Calculated properties

compound & space group & theory & remark & result \\
\hline
Fr$_2$NaAmI$_6$ & Fm$\bar{3}$m & r2SCAN+rVV10 & - & magnitude of m$_s$(Am) with SOC 5.80 Bohr magnetons; net spin magnetisation including spin-orbit coupling 5.86 μB per formula unit \\
BaNdInO$_4$ & P2$_1$/c & DFT (r2SCAN) & 4f levels left out & theoretical direct-gap volume deformation potential a$_V$ -8.25 eV; modulus of hydrostatic compression 110 GPa \\